amorphous InGaZnO4 of low density (4.75 g/cm³), In atom (neighbours O at 2.01, 2.02, 2.16 and 2.63 Å; nearest metal Ga at 2.81 Å; 2.08 Å from the defect) at an O vacancy (charge +1; the missing O was bonded to 2 In and 1 Ga; nearest metals Ga at 1.8 Å, In at 2.1 Å, Zn at 3.3 Å, In at 3.5 Å and In at 3.7 Å) by r2SCAN (remark: a learned potential made the glass; this form is never the stable one in HSE06) => s-orbital spin population in the atom's PAW sphere 0.043 electrons, p-electron spin moment of the atom within its PAW sphere 0.055 electrons, spin-up minus spin-down d occupation in the atom's PAW sphere 0.013 electrons